Simulation summary

Formula	Symmetry	Case	Functional	Remark	Result
Ca₄MgAg₅	P4/mmm, no. 123	Sc on the Ca site (8-fold site), 1 in 16	vdW-DF-C09	doubtful: it includes the strain energy of another functional's geometry	substitution energy E_sub 0.21 eV
YRh2Sn	P63/mmc	(10-10) surface, 3.8 Å film	r2SCAN+D3(BJ)	-	E_vac − E_F 3.46 eV
CrPt₅	-	film, in (010) orientation,, about 12 Å thick, with Ir for the outermost Pt	PBEsol	-	average nearest-neighbor distance 2.592 Å; distance between the outermost atomic planes 9.339 Å; d_NN between a substituted site and the rest of the film 2.504 Å
Ba₂Sr₄N₃H₃	C2/m, no. 12	-	HSE06	-	average distance from Ba to its 6 nearest neighbors 2.830 Å; average distance from Sr to its 6 nearest neighbors 2.726 Å
RuRhGa2	P4/mmm	neutral Rh vacancy, 32-atom cell, from the pure elements	PET-OMAD-S (machine-learned potential)	-	ΔE_f 1.43 eV
Rb₂KNaPb₄Sb₄	Cm, no. 8	-	PET-MAD-S 1.6+D3(BJ) (machine-learned potential)	-	cell volume per atom 36.8 Å³ per atom
chalcopyrite CuAlS₂	I-42d, no. 122	Mo on the Al site, 1 in 8	MACE-MPA-0 (machine-learned potential)	-	substitution energy E_sub 3.19 eV
SrBi2TiO6	R3	-	SevenNet-l3i5 (machine-learned potential)	-	E_form -2.09 eV/atom
Sc₃MnS₆	R3, no. 146	Zr on the Sc site (site 1 of 3), 1 in 9	r2SCAN	-	density of states within about 0.4 eV of the Fermi energy 0.228 states/eV per atom; spin polarization near E_F 98.43 %; net spin magnetization integrated over the cell 13 μ_B; largest local spin magnetic moment μ_spin 4.287 μ_B
MoB	I41/amd	(100) surface, 6.2 Å film	PBEsol	-	density of states within about 0.2 eV of the Fermi energy 0.707 states/eV per atom
Fr₄OCl₂ (100) surface	I4/mmm, no. 139	11.6 Å film	HSE06	-	ionization energy 2.75 eV
ScAuIn	P-6m2	(11-20) surface, 11.6 Å film	r2SCAN	-	average nearest-neighbor distance 2.797 Å; slab thickness d between the centres of the outermost atoms 10.13 Å; min. internuclear distance 2.647 Å
CoAgAl₂	I-4m2, no. 119	-	HSE06	-	density of states within about 0.2 eV of the Fermi energy 0.238 states/eV per atom; mean magnitude of the group velocity on the Fermi surface 7.850 10⁵ m/s
SrAl4O7	C2/c	Se substituting for Al (site 1 of 2), 1 in 8	HSE06	doubtful: the result may have an error that comes from the set-up or the analysis	largest local spin magnetic moment μ_spin 0.219 μ_B
Ti₆Ga₂P	P-62m, no. 189	Ge on the Ga site, 1 in 6	vdW-DF3-opt2	-	density of states within about 0.4 eV of the Fermi energy 0.899 states/eV per atom
Zr5NO2	-	(110) film, about 10 Å thick (on the ordered crystal's own axes), with C for the outermost O	HSE06	-	theoretical bandgap 0.00 eV
Cs₂K₂HgAs₂	R-3m, no. 166	neutral Cs vacancy, 28-atom cell	DD-r2SCANH	doubtful	net spin magnetization integrated over the cell 1 μ_B
ScNi₅Al₄	P4/mmm, no. 123	-	PET-OMat-S (machine-learned potential)	-	cell volume per atom 12.8 Å³ per atom
Y₆As₅S	C2/m, no. 12	-	HISS	-	density of states within about 0.4 eV of the Fermi energy 0.143 states/eV per atom
Ti4In	Immm	-	TASK	-	density of states within about 0.2 eV of the Fermi energy 0.884 states/eV per atom
Rb₂ZnAsH	P2₁/m, no. 11	Ga on the Zn site, 1 in 6	LDA	doubtful: it includes the strain energy of another functional's geometry	substitution energy E_sub 0.41 eV
MgHf5Ir6	C2/m	Pt substituting for Ir (next to 6 Hf, 4 Ir and 2 Mg), 1 in 12	r2SCAN	-	density of states within about 0.4 eV of the Fermi energy 0.549 states/eV per atom
PbCdSn₂S₄	Pm, no. 6	freestanding sheet, 2 layers	HSE06	doubtful	ionization energy 2.93 eV
SrAlNbO₅	C2/c, no. 15	neutral Sr self-interstitial, 32-atom cell	HSE06	-	theoretical largest eigenvalue gap in the neighborhood of the Fermi level 3.562 eV; theoretical E_LUMO − E_HOMO 1.607 eV
Cu₄TiTe₄	I-42m, no. 121	neutral Ti vacancy, 36-atom cell	TASK	doubtful: the moment doesn't fit the electron count, so bands are partly filled on this k-mesh	net spin magnetization integrated over the cell 0.750 μ_B; largest local spin magnetic moment μ_spin 0.068 μ_B
HfTiGe4	C2/m	(110) surface, 5.9 Å film	HSEsol	-	density of states within about 0.2 eV of the Fermi energy 0.359 states/eV per atom
Sc6Al2CN	Fm-3m	neutral Al vacancy, 40-atom cell, from the pure elements	HSE06	doubtful: it includes the strain energy of another functional's geometry	ΔE_f 4.47 eV
Pd₈As₂P (100) surface	C2/m, no. 12	6.7 Å film	optB88-vdW	-	E_vac − E_F 4.80 eV
TiTaAl₄	Cmcm, no. 63	-	MACE-MPA-0 (machine-learned potential)	-	E_form -0.35 eV/atom
Co₂NiPt₂	Amm2, no. 38	-	PBEsol	doubtful: it relaxed to a cell whose proportions differ from the given one's by over 8%	density of states within about 0.4 eV of the Fermi energy 1.128 states/eV per atom; spin polarization near E_F -55.30 %; isotropic shear modulus μ (Hill approximation) 112.1 GPa; aggregate Young's modulus Y (VRH) 292.3 GPa; largest local spin magnetic moment μ_spin 1.852 μ_B; formation energy referenced to the I4/mmm phases of Co₂Pt₃ and Co₂Ni₃ 3.361 meV atom⁻¹
FeBiO₄	Cmmm, no. 65	-	PBEsol	-	density of states within about 0.4 eV of the Fermi energy 0.452 states/eV per atom; spin polarization near E_F -42.38 %; largest local spin magnetic moment μ_spin 2.201 μ_B
Gd₂CuPtAl₈Ge₄	C2/m, no. 12	-	HISS	-	net magnetization 0.89 Bohr magnetons per atom